First-principles data

compound; space group; case; theory; remark; result
a single Zn adatom on Zn(0001); -; -; transition-state theory on RPBE with r²SCAN+rVV10's prefactor; "the same calculation in r2SCAN+rVV10 missed its lab check on barriers; only a scale, as the barrier is under 3 kT"; "single-path hopping rate in the most favorable direction at 25 °C 3.1e+11 s⁻¹; single-path hopping rate in the most favorable direction at 100 °C 3.6e+11 s⁻¹; single-path hopping rate in the most favorable direction at 250 °C 4.2e+11 s⁻¹; single-path hopping rate in the most favorable direction at 400 °C 4.6e+11 s⁻¹"
Gd_Hf–V_O complex at the 180° (010) domain wall in orthorhombic Pca2_1 HfO2; -; defect complex of charge +1 at (0, 0, 0) and (0.25, -0.25, 0.25) in the paraelectric parent cell, 3-coordinated O site, one per 53 Å² of wall, tetragonal pattern unreversed, polar layers unshifted, oxygen staying within its cation tetrahedron as the wall advances; LDA on r²SCAN+rVV10 geometries; not checked against measurements; intrinsic domain-wall motion barrier (no defect) for the same wall area 0.191 eV
adsorbed SiF layer on the Si-terminated (210) surface of HfSi (lattice constants b < c < a); -; cell cross-section 1.07 nm^2; r²SCAN+rVV10//rev-vdW-DF2; "not checked against measurements; at best metastable in rev-vdW-DF2"; Ē_f per adsorbate (θ = 0.9 nm⁻², zero of energy: HF(g), SiH4(g), H2(g)) -1.12 eV
bare Mo(110) slab; -; "reaction GaMe3 → GaMe2* + Me* (GaMe3 = trimethylgallium) at a full inhibitor layer of butanethiol (bound by BuSH → C4H9S* + ½ H2; 5.9 per nm²), simulation cell cross-section 1.54 nm²"; rev-vdW-DF2//r²SCAN+rVV10; "not checked against measurements; the inhibitors move aside, over an unknown barrier"; energy of the adsorbed products relative to the separated reactants 1.40 eV
amorphous phase of InGaZnO4 (3 K/ps quench); -; Ga atom (bonded to 4 O at 1.81 to 1.90 Å), pristine structure from quench run 3; HSE06 on r²SCAN geometries; "such values missed their lab check; a learned potential made the glass"; gallium-71 quadrupolar coupling C_Q 17.3 MHz
cubic Zr3Al; Pm-3m; Zr-on-Al antisite defect; RPBE + defect scattering theory; not checked against measurements; Δρ_0/c in the dilute limit 12.8 μΩ cm per at.%
Lu-substituted wurtzite GaN (16.7% cation-site substitution); -; (0001) layer under equibiaxial strain of +2%, one Ga40Lu8N48 special quasi-random cell, domain-wall-free polarity inversion through the h-BN-like layered structure; r²SCAN+rVV10; not checked against measurements; "activation barrier for ferroelectric switching 359.1 meV per formula unit; end-point energy difference of the switching path (final minus initial) at fixed dopant arrangement 0.6 meV per formula unit; c-axis spontaneous polarization, half the polarization change on switching 114.3 μC/cm2"
wurtzite zinc monoxide; P63mc; Cl interstitial defect, μ_i = μ_i(pure element) for every species; r²SCAN with HSE06 band edges; "a lower state may be missing; not checked against measurements"; "ΔH_f (E_F = E_VBM + E_g/2) 2.85 eV; equilibrium charge state for a mid-gap Fermi level 1 e"
Ge-doped rocksalt GaN with Ge on 18.8% of cation sites and charge-compensating cation vacancies on 6.25%; -; 0 GPa, Ga36Ge9N48 quasirandom supercell, single configuration; r²SCAN+rVV10; -; "average effective coordination number of Ga 5.8; average bond length of Ga 2.093 Å; average effective coordination number of Ge 5.5; average bond length of Ge 1.995 Å; average effective coordination number of N 5.4; average bond length of N 2.071 Å"
adlayer of IrCp on Al/Ir-terminated IrAl(110); -; cell cross-section 1.79 nm^2; rev-vdW-DF2; -; "φ (coverage 5.6 nm⁻²) 4.11 eV; mean atoms-in-molecules (Bader) net charge per adsorbate at 5.6 per square nanometre -0.41 e"
m-hafnium(IV) oxide; -; B interstitial defect, charge state -1; r²SCAN; -; "Bader charge on a single O atom at 1.4 Å from the defect centre -1.51 e; average partial charge from Bader analysis of 2 hafnium atoms 2.3 Å away from the defect center 2.46 e; Bader charge on a single O atom at 2.3 Å from the defect centre -1.27 e; Bader charge on a single Hf atom at 2.4 Å from the defect centre 2.56 e; Bader charge on a single O atom at 2.7 Å from the defect centre, the lower of 2 distinct values there -1.35 e; Bader charge on a single O atom at 2.7 Å from the defect centre, the higher of 2 distinct values there -1.29 e"
amorphous multicomponent oxide with In, Ga and Zn cations in a mole ratio of 1:3:2; -; Zn atom (bonded to 4 O at 1.92 to 2.04 Å), pristine structure from quench run 7; LAK on r²SCAN geometries; "such values missed their lab check; a learned potential made the glass"; QCC C_Q for Zn-67 18.9 MHz
free pair of neutral neon and gold atoms; -; lowest electronic state found, head-on collision, vs. center-of-mass energy; scalar-relativistic CCSD(T); not checked against measurements; "distance of closest approach r_0 at E = 1000 eV 0.528 Å; distance of closest approach r_0 at E = 3000 eV 0.3611 Å"
Co(CO) adsorbed on CoAl(110) exposing both Al and Co atoms; -; -; optB88-vdW//rev-vdW-DF2; the same calculation in rev-vdW-DF2 missed its lab check; formation energy ΔE_f with respect to solid cobalt and gaseous CH4, H2O and H2 1.85 eV
(111)-oriented bixbyite In2O3 with a bare surface; -; "C atom (in C5H7O2; bonded to 3 H and C; one of 2 alike) of reacted acetylacetone (enol) (split into C5H7O2 (on In) and H (on O)), at a coverage of 0.56/nm²"; r²SCAN ΔSCF on r²SCAN+rVV10 geometries; "not checked against measurements; other products may be lower"; "carbon 1s core-electron binding energy shift (ΔCEBE) relative to the C site bonded to 3 H and one C in gaseous H(acac), 1.49 Å from its non-hydrogen neighbor -0.94 eV; initial-state part of the C 1s shift (relative to C bonded to 3 H and C in gaseous Hacac, 1.49 Å from its heavy neighbour) 0.37 eV; final-state (screening) part of the C 1s shift (relative to C bonded to 3 H and C in gaseous Hacac, 1.49 Å from its heavy neighbour) -1.31 eV"
isolated SnO2(001) slab of 5 cation planes built from the α-PbO2-like Pbcn phase; -; indices in the a, b, c = 4.7, 5.7, 5.2 Å setting, adsorbate-free; r²SCAN+rVV10; "not checked against measurements; the k-mesh can miss a band edge"; "ionization energy averaged over both surfaces 7.53 eV; EA (average of both surfaces) 6.31 eV; calculated bandgap (counting any surface states) 1.22 eV"